uranium technetium silicide U4Tc7Si6 (space group No. 229) by r²SCAN → formation energy -0.60 eV per atom
Nd3Ru4Os2P6 (space group I4/mmm) by r²SCAN → shear modulus 67 GPa, Young's modulus 165 GPa
B4Hf2NNb (space group No. 194) by r²SCAN → bulk modulus 277 GPa
copper manganese oxide Cu3Mn2O6 (space group No. 12) by r²SCAN+rVV10 → largest atomic moment 3.19 μB, magnetisation 0.52 T, size of the spin polarisation at Fermi level 100 %, lead of parallel spins over the best other order 5 meV per magnetic atom
GeLi2O6Te (space group No. 5) by r²SCAN → bulk modulus 99 GPa
lanthanum manganese copper germanide LaMnCuGe2 (space group No. 119), transition: Curie by PBE force theorem, mean field → mean-field Curie temperature by the force theorem 523 K
intermetallic LaNiSn (space group No. 12) by r²SCAN → net magnetic moment 0.00 μB per atom
H2IBrO2 (space group P-1) by PBE+D3 → calculated least direct gap 1.62 eV
hafnium zirconium nitride HfZrN3 (space group No. 12) by r²SCAN → calculated band gap 1.92 eV
CaZn2 (space group I41/amd) by r²SCAN → density 4.27 g/cm³, energy above competing phases 50 meV/atom, cohesive energy 1.95 eV/atom, states at Fermi level 0.59 per eV per atom
cubic antiperovskite Ca3NSn by r²SCAN+rVV10 → net magnetic moment 0.09 μB per atom
barium tantalum vanadium nitride BaTaVN4 (space group No. 82), nonmagnetic calculation by r²SCAN → volume 18.9 Å³ per atom
As4Fe6Ge2Na5 (space group No. 8) by r²SCAN → volume 19.8 Å³ per atom
calcium magnesium phosphide Ca2MgP2 (space group No. 72) by HSE → calculated least direct gap 2.10 eV
WCrPt2 (space group Pmm2) by r²SCAN → bulk modulus 246 GPa
sodium lithium barium hydride NaLiBa2H6 (space group No. 166) by r²SCAN → calculated least direct gap 3.25 eV